DFT results

B2GP-PLYP-D3(BJ)//ωB97X-D3(BJ) gives the gas-phase dissociative ionization e⁻ + SnH2(tBu) → SnH2 + tBu⁺ + 2 e⁻ (remark: not checked against measurements) a thermochemical threshold energy at 0 K of 8.07 eV.
ωB97M-V//ωB97X-D3(BJ) gives the formation of the NbOBr₂⁺/Br⁻ ion pair in electron collisions with free NbOBr₃ molecules (remark: not checked against measurements) a thermochemical threshold energy at 0 K of 8.98 eV.